Task: estimate the ωB97M-V//ωB97X-D3(BJ) result for the loss of F⁻ from MnF₂ on gas-phase electron attachment to leave neutral MnF (remark: not checked against measurements).
Answer: thermochemical threshold energy at 0 K 2.25 eV

Task: estimate the PBE0-D3(BJ)//ωB97X-D3(BJ) result for the process e⁻ + ZnH(OH) → ZnH⁻ + OH (DEA, gas phase) (remark: not checked against measurements).
Answer: thermochemical threshold energy at 0 K 3.42 eV

Task: estimate the PBE0-D3(BJ)//ωB97X-D3(BJ) result for the gas-phase dissociative ionization e⁻ + TeH(SiMe3) → Te(SiMe3) + H⁺ + 2 e⁻ (remark: not checked against measurements).
Answer: thermochemical threshold energy at 0 K 16.32 eV

Task: estimate the B2GP-PLYP-D3(BJ)//ωB97X-D3(BJ) result for the gas-phase dissociative ionization e⁻ + InH(NEtMe) → In(NEtMe)⁺ + H + 2 e⁻ (remark: not checked against measurements).
Answer: thermochemical threshold energy at 0 K 7.74 eV

Q: What does CCSD(T)//ωB97X-D3(BJ) give for the gas-phase dissociative ionization e⁻ + BH2(OMe) → BH2 + OCH3⁺ (rearranged) + 2 e⁻ (remark: not checked against measurements)?
A: The thermochemical threshold energy at 0 K is 13.17 eV.

Q: What does ωB97M-V//ωB97X-D3(BJ) give for the gas-phase dissociative ionization e⁻ + RuMeCl2 → RuCl2⁺ + CH3 + 2 e⁻ (remark: not checked against measurements)?
A: The thermochemical threshold energy at 0 K is 11.62 eV.

Task: estimate the B2GP-PLYP-D3(BJ)//ωB97X-D3(BJ) result for the gas-phase dissociative ionization e⁻ + ZnMe2(NH3) → ZnMe(NH3) + CH3⁺ + 2 e⁻ (remark: not checked against measurements).
Answer: thermochemical threshold energy at 0 K 12.89 eV

Task: estimate the B2GP-PLYP-D3(BJ)//ωB97X-D3(BJ) result for the gas-phase dissociative electron attachment e⁻ + ZrCl3(OEt) → ZrCl2(OEt)⁻ + Cl (remark: not checked against measurements).
Answer: thermochemical threshold energy at 0 K 4.14 eV

Task: estimate the ωB97M-V//ωB97X-D3(BJ) result for dissociative electron ionisation of isolated IrO₂(OH) (products: IrO₂, OH⁺, 2 e⁻) (remark: not checked against measurements).
Answer: thermochemical threshold energy at 0 K 16.41 eV

Q: What does ωB97M-V//ωB97X-D3(BJ) give for the gas-phase ion-pair formation e⁻ + SiF(OMe)2 → Si(OMe)2⁺ + F⁻ + e⁻ (remark: not checked against measurements)?
A: The thermochemical threshold energy at 0 K is 9.62 eV.

Q: What does B2GP-PLYP-D3(BJ)//ωB97X-D3(BJ) give for the gas-phase dissociative electron attachment e⁻ + IrMe(CO) → Ir(CO)⁻ + CH3 (remark: not checked against measurements)?
A: The thermochemical threshold energy at 0 K is 0.94 eV.

Task: estimate the r2SCAN-D4//ωB97X-D3(BJ) result for the gas-phase dissociative electron attachment e⁻ + AlCl(OSiMe3) → Al(OSiMe3) + Cl⁻ (remark: not checked against measurements).
Answer: thermochemical threshold energy at 0 K -0.27 eV

Q: What does PBE0-D3(BJ)//ωB97X-D3(BJ) give for dissociative electron ionisation of isolated InCl(NH₂)₂ (products: InCl(NH₂), NH₂⁺, 2 e⁻) (remark: not checked against measurements)?
A: The thermochemical threshold energy at 0 K is 13.94 eV.

Task: estimate the CCSD(T)//ωB97X-D3(BJ) result for the gas-phase dissociative ionization e⁻ + Si(vinyl)F2 → Si(vinyl)F + F⁺ + 2 e⁻ (remark: not checked against measurements).
Answer: thermochemical threshold energy at 0 K 22.35 eV

Task: estimate the r2SCAN-D4//ωB97X-D3(BJ) result for H-atom loss on electron ionization of gaseous (CH₂SiH₃)₂ (products: SiH₃CHCH₂SiH₃⁺ + H + 2 e⁻) (parent molecule: 1,4-disilabutane) (remark: not checked against measurements).
Answer: thermochemical threshold energy at 0 K 10.93 eV

Q: What does ωB97M-V//ωB97X-D3(BJ) give for the gas-phase dissociative ionization e⁻ + SiMe2(NH2)2 → SiMe2(NH2)⁺ + NH2 + 2 e⁻ (remark: not checked against measurements)?
A: The thermochemical threshold energy at 0 K is 10.30 eV.

Q: What does PBE0-D3(BJ)//ωB97X-D3(BJ) give for the appearance of F⁺ from gaseous RuOF₄ under electron impact (co-products: RuOF₃ + 2 e⁻) (remark: not checked against measurements)?
A: The thermochemical threshold energy at 0 K is 20.25 eV.

Q: What does PBE0-D3(BJ)//ωB97X-D3(BJ) give for the gas-phase dissociative ionization e⁻ + GaMe2(AsH3) → GaMe2 + AsH3⁺ + 2 e⁻ (remark: not checked against measurements)?
A: The thermochemical threshold energy at 0 K is 9.96 eV.

Task: estimate the PBE0-D3(BJ)//ωB97X-D3(BJ) result for the loss of Br⁻ from SiBr₂I on gas-phase electron attachment to leave neutral SiBrI (remark: not checked against measurements).
Answer: thermochemical threshold energy at 0 K -0.85 eV

Task: estimate the ωB97M-V//ωB97X-D3(BJ) result for the gas-phase dissociative electron attachment e⁻ + TiCl4(PMe3) → TiCl3(PMe3) + Cl⁻ (remark: not checked against measurements).
Answer: thermochemical threshold energy at 0 K -0.57 eV

Q: What does ωB97M-V//ωB97X-D3(BJ) give for F-atom loss on electron ionization of gaseous ZrF₂(NH₂) (products: ZrF(NH₂)⁺ + F + 2 e⁻) (remark: not checked against measurements)?
A: The thermochemical threshold energy at 0 K is 13.46 eV.

Task: estimate the B2GP-PLYP-D3(BJ)//ωB97X-D3(BJ) result for electron-impact ion-pair formation from gas-phase GeCl₂(OH) giving GeCl(OH)⁺ and Cl⁻ (remark: not checked against measurements).
Answer: thermochemical threshold energy at 0 K 8.24 eV

Q: What does r2SCAN-D4//ωB97X-D3(BJ) give for the gas-phase ion-pair formation e⁻ + SeHPh → SeH⁻ + Ph⁺ + e⁻ (remark: not checked against measurements)?
A: The thermochemical threshold energy at 0 K is 9.14 eV.

Task: estimate the r2SCAN-D4//ωB97X-D3(BJ) result for the loss of Cl⁻ from HfCl₃(O₂CH) on gas-phase electron attachment to leave neutral HfCl₂(O₂CH) (remark: not checked against measurements).
Answer: thermochemical threshold energy at 0 K 1.63 eV

Task: estimate the B2GP-PLYP-D3(BJ)//ωB97X-D3(BJ) result for the reaction AlHFCl(g) + e⁻ → AlHF⁻(g) + Cl(g) (remark: not checked against measurements).
Answer: thermochemical threshold energy at 0 K 3.84 eV

Task: estimate the ωB97M-V//ωB97X-D3(BJ) result for the gas-phase dissociative electron attachment e⁻ + MoBr5 → MoBr4⁻ + Br (remark: not checked against measurements; unsure, as CCSD(T) disagrees).
Answer: thermochemical threshold energy at 0 K -2.10 eV

Q: What does ωB97M-V//ωB97X-D3(BJ) give for the loss of O⁻ from SO₃ on gas-phase electron attachment to leave neutral SO₂ (remark: not checked against measurements)?
A: The thermochemical threshold energy at 0 K is 1.96 eV.

Task: estimate the ωB97M-V//ωB97X-D3(BJ) result for the gas-phase dissociative electron attachment e⁻ + BrF3 → BrF2 + F⁻ (remark: not checked against measurements).
Answer: thermochemical threshold energy at 0 K -1.00 eV

Task: estimate the PBE0-D3(BJ)//ωB97X-D3(BJ) result for the gas-phase electron-impact dissociative ionization BrF + e⁻ → Br⁺ + F + 2e⁻ (remark: not checked against measurements).
Answer: thermochemical threshold energy at 0 K 14.21 eV

Task: estimate the CCSD(T)//ωB97X-D3(BJ) result for the gas-phase dissociative ionization e⁻ + Si(tBu)Cl2 → Si(tBu)Cl⁺ + Cl + 2 e⁻ (remark: not checked against measurements).
Answer: thermochemical threshold energy at 0 K 11.49 eV

Q: What does CCSD(T)//ωB97X-D3(BJ) give for dissociative electron ionisation of isolated RuH(CO)₂ (products: RuH(CO), CO⁺, 2 e⁻) (remark: not checked against measurements)?
A: The thermochemical threshold energy at 0 K is 15.57 eV.

Task: estimate the r2SCAN-D4//ωB97X-D3(BJ) result for the gas-phase dissociative ionization e⁻ + P(vinyl)3 → P(vinyl)2⁺ + C2H3 + 2 e⁻ (remark: not checked against measurements).
Answer: thermochemical threshold energy at 0 K 10.36 eV